When the reaction MoCl5 → MoCl4* + Cl* at a full inhibitor layer of (dimethylamino)trimethylsilane (bound by SiMe3(NMe2) + F* → C2H6N* + SiC3H9F; 2.5 per nm²) on amorphous HfO2 with 6.7 F per nm² (1.19 nm² cell) is calculated with HSE06-D3(BJ)//r2SCAN+rVV10 (remark: not checked against measurements; one patch of a glass that a learned potential made; the slab has a lower form), the ETS − E(separated reactants) is -0.36 eV, the activation barrier from the adsorbed state is 0.86 eV and the ETS(inhibited) − ETS(uninhibited), each at its best site is 1.61 eV.

We ran optB88-vdW//r2SCAN+rVV10 on the reaction [C4H9S]* + HfI4 → I* + [C4H9S]HfI3 at a full inhibitor layer of butanethiol (bound by BuSH → C4H9S* + ½ H2; 6.1 per nm²), less one molecule per cell, on clean W(110) (in-plane cell area 1.48 nm²) (remark: not checked against measurements; the reference layer relaxed to a lower form; the top may be a constrained point on the way into the layer) and found that its ETS − E(separated reactants) is 1.78 eV.

When the reaction Hf(OtBu)4 → C16H35HfO4* + H* (by C-H scission, on the surface's metal atoms; Hf(OtBu)4 = tetrakis(tert-butoxo)hafnium) on Ru(0001)-(2×2)-O (0.25 ML, hcp sites) (in-plane cell area 1.76 nm²) is calculated with r2SCAN+rVV10 (remark: this method missed its lab check on barriers), the ETS − E(separated reactants) is -1.73 eV.

We ran optB88-vdW//r2SCAN+rVV10 on the reaction Mo(C6H6)2 → Mo(C6H6)* + C6H6* on clean Cu(111) (in-plane cell area 0.88 nm²) (remark: r2SCAN+rVV10 missed its lab check on barriers; a lower path may exist; a structure isn't fully relaxed; crowded by its periodic images) and found that its ETS − E(separated reactants) is 0.79 eV.

We ran rev-vdW-DF2//r2SCAN+rVV10 on the reaction Mo(MeCp)(CO)2(NO) → O* + C8H7MoNO2* (Mo(MeCp)(CO)2(NO) = dicarbonyl(methylcyclopentadienyl)(nitrosyl)molybdenum) at a full inhibitor layer of aniline (bound by aniline → C6H6N* + ½ H2; 4.5 per nm²) on clean (100) surface of TiN (in-plane cell area 1.78 nm²) (remark: not checked against measurements; from a constrained structure, not a true saddle) and found that its ETS − E(separated reactants) is 3.57 eV and its ETS(inhibited) − ETS(uninhibited), each at its best site is 5.32 eV.